First-principles data

At the HSE06 level, Pt on Hf's site in HfZrO4 [Pc] (net spin 1 μB at charge -1 and 0 μB at charge -2, in a metastable form at charge -1) (remark: the host also self-traps holes; from an extrapolated curve; such barriers missed their lab check, and real ones can be far lower) shows a hole capture barrier E<sub>b</sub> (classical, CCD, initial charge state q = -2) of 0.27 eV.
At the r2SCAN level, gallium on the nitrogen site in wurtzite GaN (net spin 3 μB at charge +1 and 2 μB at charge 0) (remark: from an extrapolated curve; such barriers missed their lab check, and real ones can be far lower) shows a classical activation energy for electron capture at charge +1, from the CC diagram of 0.03 eV.
According to r2SCAN, arsenic substituting for oxygen in beta-Ga<sub>2</sub>O<sub>3</sub> [C2/m, no. 12] (on the O site with 3 Ga neighbours at a mean 1.91 Å, net spin 0 μB at charge +1 and 1 μB at charge 0, in a metastable form at charge +1) (remark: a lower electronic state was found; one charge is never the lowest (negative U); one vibration describes it poorly; from an extrapolated curve; such barriers missed their lab check, and real ones can be far lower) has a classical activation energy for electron capture at charge +1, from the CC diagram of 0.16 eV and a non-radiative electron-capture barrier by Marcus theory, starting from charge state +1 of 0.05 eV.
According to HISS, a vacancy of N in wurtzite AlN [P63mc] (net spin 1 μB at charge 0 and 0 μB at charge -1) (remark: the spin is unsure; such barriers missed their lab check, and real ones can be far lower) has a classical activation energy for electron capture at charge 0, from the CC diagram of 0.03 eV and a non-radiative electron-capture barrier by Marcus theory, starting from charge state 0 of 0.03 eV.
According to r2SCAN, a vacancy on the silicon sublattice in 4H-SiC (on the quasi-cubic site of Si, net spin 2 μB at charge -2 and 1 μB at charge -3) (remark: such barriers missed their lab check, and real ones can be far lower) has a classical activation energy for electron capture at charge -2, from the CC diagram of 0.00 eV and a non-radiative electron-capture barrier by Marcus theory, starting from charge state -2 of 0.00 eV.
At the HSE06 level, the carbon interstitial in diamond-cubic Ge (net spin 0 μB at charge 0 and 1 μB at charge -1) (remark: the spin is unsure; a lower electronic state was found; the carrier changes its orbital on the way; one vibration describes it poorly; such barriers missed their lab check, and real ones can be far lower) shows a hole capture barrier E<sub>b</sub> (classical, CCD, initial charge state q = -1) of 0.15 eV.
According to HISS, the complex formed by the hydrogen interstitial and interstitial oxygen in quartz (SiO<sub>2</sub>) [P3<sub>2</sub>21, no. 154] (net spin 0 μB at charge +1 and 1 μB at charge 0, in a metastable form at charge 0) (remark: a lower electronic state was found; one vibration describes it poorly; such barriers missed their lab check, and real ones can be far lower) has a classical activation energy for electron capture at charge +1, from the CC diagram of 0.01 eV, a non-radiative electron-capture barrier by Marcus theory, starting from charge state +1 of 0.08 eV, a hole capture barrier E<sub>b</sub> (classical, CCD, initial charge state q = 0) of 0.30 eV and an E<sub>b</sub> (Marcus), hole capture, q = 0 of 0.19 eV.
At the HSE06 level, the complex formed by a substitutional gallium atom and the carbon interstitial in diamond cubic Si [Fd-3m, no. 227] (net spin 1 μB at charge 0 and 0 μB at charge -1, in a metastable form at charge 0) (remark: such barriers missed their lab check, and real ones can be far lower) shows a classical activation energy for electron capture at charge 0, from the CC diagram of 0.33 eV, a non-radiative electron-capture barrier by Marcus theory, starting from charge state 0 of 0.31 eV and an E<sub>b</sub> (Marcus), hole capture, q = -1 of 0.75 eV.
At the HSE06 level, bromine substituting for oxygen in baddeleyite-type HfO<sub>2</sub> (on the O site with 3 Hf neighbours at a mean 2.08 Å, net spin 0 μB at charge +1 and 1 μB at charge 0) (remark: from an extrapolated curve; such barriers missed their lab check, and real ones can be far lower) shows a classical activation energy for electron capture at charge +1, from the CC diagram of 0.02 eV and a non-radiative electron-capture barrier by Marcus theory, starting from charge state +1 of 0.03 eV.
According to DD-r2SCAN, nitrogen substituting for oxygen in InGaZnO<sub>4</sub> [P2/m, no. 10] (with its cations ordered, on the O site with 3 In + 1 Zn neighbours at a mean 2.12 Å, net spin 0 μB at charge +5 and 1 μB at charge +4) (remark: it has rearranged away from the named sites; an unsure charge correction; from an extrapolated curve; such barriers missed their lab check, and real ones can be far lower) has a classical activation energy for electron capture at charge +5, from the CC diagram of 0.50 eV.
According to HISS, Mn on Si's site in beta-Si3N4 [P63/m] (net spin 4 μB at charge -1 and 5 μB at charge -2) (remark: such barriers missed their lab check, and real ones can be far lower) has a classical activation energy for electron capture at charge -1, from the CC diagram of 1.98 eV, a non-radiative electron-capture barrier by Marcus theory, starting from charge state -1 of 1.89 eV and an E<sub>b</sub> (Marcus), hole capture, q = -2 of 1.38 eV.
At the DD-r2SCAN level, a vacancy on the oxygen sublattice in Si<sub>2</sub>N<sub>2</sub>O [Cmc2<sub>1</sub>, no. 36] (net spin 0 μB at charge +2 and 1 μB at charge +1) (remark: one charge is never the lowest (negative U); from an extrapolated curve; such barriers missed their lab check, and real ones can be far lower) shows a classical activation energy for electron capture at charge +2, from the CC diagram of 1.42 eV.
According to DD-r2SCAN, yttrium substituting for aluminum in alpha-Al<sub>2</sub>O<sub>3</sub> (net spin 1 μB at charge +1 and 0 μB at charge 0) (remark: the carrier changes its orbital on the way; from an extrapolated curve; such barriers missed their lab check, and real ones can be far lower) has a hole capture barrier E<sub>b</sub> (classical, CCD, initial charge state q = 0) of 0.01 eV.
At the DD-r2SCAN level, rhenium substituting for zirconium in monoclinic ZrO<sub>2</sub> [P2<sub>1</sub>/c, no. 14] (net spin 1 μB at charge -4 and 0 μB at charge -5) (remark: one charge is never the lowest (negative U); such barriers missed their lab check, and real ones can be far lower) shows a classical activation energy for electron capture at charge -4, from the CC diagram of 0.00 eV and a non-radiative electron-capture barrier by Marcus theory, starting from charge state -4 of 0.00 eV.
At the HSE06 level, a vacancy on the oxygen sublattice in C-type Y<sub>2</sub>O<sub>3</sub> (net spin 0 μB at charge +2 and 1 μB at charge +1) (remark: such barriers missed their lab check, and real ones can be far lower) shows a classical activation energy for electron capture at charge +2, from the CC diagram of 0.65 eV and a non-radiative electron-capture barrier by Marcus theory, starting from charge state +2 of 0.60 eV.
According to HISS, the manganese interstitial in zinc-blende SiGe [F-43m, no. 216] (an ordered alloy, net spin 4 μB at charge +1 and 3 μB at charge 0) (remark: the spin is unsure; one charge would lose its carrier to a band; the carrier changes its orbital on the way; from an extrapolated curve; such barriers missed their lab check, and real ones can be far lower) has a classical activation energy for electron capture at charge +1, from the CC diagram of 0.03 eV and a non-radiative electron-capture barrier by Marcus theory, starting from charge state +1 of 0.03 eV.
According to HISS, aluminum substituting for indium in bixbyite In<sub>2</sub>O<sub>3</sub> (on the In site with 6 O neighbours at a mean 2.19 Å, net spin 1 μB at charge +1 and 0 μB at charge 0, in a metastable form at charge 0) (remark: the carrier changes its orbital on the way; such barriers missed their lab check, and real ones can be far lower) has a classical activation energy for electron capture at charge +1, from the CC diagram of 0.13 eV and a non-radiative electron-capture barrier by Marcus theory, starting from charge state +1 of 0.22 eV.